First-principles data

KLi2Ag2NBr2 (space group R-3m) | HSE06 (remark: doubtful: it includes the strain energy of another functional's geometry) | energy of mixing from KLi4NBr2 and KAg4NBr2 in the R-3m structure 15.71 meV/atom